Formula, Space group, Functional, Remark, Result
MgB2SiO6, R-3, GGA-PBEsol, -, mean atomic volume 8.2 Å³/atom
ZnGeN2, P63/mmc, PBEsol+SOC, doubtful, density of states within about 0.2 eV of the Fermi energy 0.256 states/eV per atom
Zr3TaSi4, Pm, MACE-MPA-0 (machine-learned potential), -, lowest zone-centre optic mode frequency (negative when imaginary) 104.5 cm-1
Y6Sb3Te2Se, C2/m, r²SCAN+SOC, -, mean atomic volume 28.7 Å³/atom